DFT results

## Ag2InGaTe4 (space group I-4), F on Te's site
r²SCAN+rVV10 with HSE06 band edges results
charge-state transition level (−/+) referenced to the VBM: 0.56 eV
charge-state transition level (−/+) under the CBM: 0.57 eV

## alpha-quartz germania (space group P3121, No. 152), substitutional Hf on the Ge site next to a Ge monovacancy
DFT-r2SCAN results
remark: Hf_Ge–v_Ge(-2) can rearrange into a lower defect
charge-state transition level (2−/−) referenced to the VBM: 3.49 eV

## ordered Mg0.75Hg0.25Se (space group P-43m, No. 215), substitutional Al on the Mg site
DD-RSH-CAM results
charge-state transition level (0/+) referenced to the VBM: 3.01 eV
donor ionization energy (0/+): 0.03 eV

## HgP2 (space group P43212), Ge on P's site, site 8b at 0.19 0.71 0.43
DFT-HSE06 results
remark: further charges may be stable
acceptor ionization energy (−/0): 0.40 eV
charge-state transition level (−/0) under the CBM: 1.42 eV